DFT results

- Cr3WMo2C6 in P3m1, Mn(Cr) (site 2 of 3), with 16.7% manganese: TM average DOS within approximately ±0.4 eV of the Fermi level 0.342 states/eV per atom
- fergusonite lutetium orthoniobate in C2/c, Dy(Lu), with 25% dysprosium: DSH (remark: doubtful) computed largest energy gap near the Fermi level 6.207 eV
- HfPtGe in Pnma, (001) surface, 7.6 Å thin film: PBEsol work function φ 3.7 eV
- hafnium(IV) oxide in Pca21: r2SCAN+rVV10 computed largest energy gap near the Fermi level 4.941 eV, computed occupied-unoccupied gap 4.941 eV; vs measured: HfO2 (monoclinic, P21/c): band gap 5.8 eV
- Mg4PdZn2 in R-3m, (0001) surface, 14.4 Å thin film: BEEF-vdW (remark: doubtful: it includes the strain energy of another functional's geometry) γ_surf 0.8 J m⁻²
- Na8SbSe7 in P-6m2, two solute atoms near each other: r2SCAN (remark: doubtful) pair association energy (negative favors association) -0.225 eV
- UNi2P2 in I4/mmm: r2SCAN average DOS within approximately ±0.4 eV of the Fermi level 0.773 states/eV per atom, spin polarization ratio near the Fermi energy 35.78 %, largest on-site spin moment 2.155 μ_B
- NbPt3 in I4/mmm: BEEF-vdW average DOS within approximately ±0.4 eV of the Fermi level 0.567 states/eV per atom
- Sc6Al2PO11 in P1, far pair: PBEsol (remark: doubtful: the reference from which the result counts may be unsound) pair association energy (negative favors association) 0.010 eV
- RbScTe2 in P63/mmc, neutral Vac(Sc), 32 atoms/cell: LDA computed occupied-unoccupied gap 0.000 eV
- Au4Cu4In in I4/m, (100) surface, 8.0 Å film: HSE06 (remark: doubtful: it includes the strain energy of another functional's geometry) γ_surf 0.9 J m⁻²
- RuCoNi2Al4 in P4/mmm, neutral Ni(Co), 32 atoms/cell: r2SCAN average DOS within approximately ±0.4 eV of the Fermi level 0.304 states/eV per atom, spin polarization ratio near the Fermi energy 2.39 %, net spin magnetic moment per cell 4.294 μ_B, largest on-site spin moment 1.183 μ_B
- Ir2Rh3 in P21/m, (010) surface, 7.6 Å thin film: r2SCAN+SOC average DOS within approximately ±0.2 eV of the Fermi level 1.582 states/eV per atom
- magnesium metavanadate in C2/c, (001) surface, 8.1 Å thin film: OFR2 (remark: doubtful: it includes the strain energy of another functional's geometry) γ_surf 0.9 J m⁻²
- La3NTeSe in P21/m, (110) surface, 7.6 Å thin film: PBEsol work function φ 2.7 eV
- YPt3As in I4mm, (100) surface, 4.0 Å thin film: HSE06 (remark: doubtful: it includes the strain energy of another functional's geometry) γ_surf 1.3 J m⁻²
- Zn2GeSiP4 in I-4, B substituting for Si, 1 in 4: r2SCAN computed largest energy gap near the Fermi level 1.350 eV, computed occupied-unoccupied gap 0.000 eV
- Fr2ScAgCl6 in Fm-3m: r2SCAN (remark: doubtful) average electron effective mass 6.10 m_e
- Ba2SrSeO6 in Fm-3m: HSE06 a-axis lattice constant 8.355 Å, mass density 6.119 g/cc, mean nearest-neighbor separation 2.090 Å, minimum interatomic distance 1.798 Å
- Ti2In2N in R-3m, (11-20) surface, 10.9 Å thin film: AM05 average DOS within approximately ±0.2 eV of the Fermi level 0.601 states/eV per atom
- Co6Ga5Al in Cmmm, (010) surface, 6.0 Å thin film: N12 average DOS within approximately ±0.2 eV of the Fermi level 0.889 states/eV per atom
- NbW2AlN4 in P3m1: HSE06 (remark: doubtful: it includes the strain energy of another functional's geometry) ΔH_f -0.5 eV/atom
- Mg6CrMnO8 in P4/mmm, neutral Vac(Mg) (site 1 of 3), relative to the pure elements, supercell of 32 atoms: HSE06 (remark: doubtful: it includes the strain energy of another functional's geometry) formation enthalpy 2.2 eV
- Ta4C2N in R-3m, (11-20) surface, 4.7 Å film: r2SCAN mean nearest-neighbor separation 2.083 Å, slab thickness d between the centres of the outermost atoms 3.128 Å, minimum interatomic distance 2.031 Å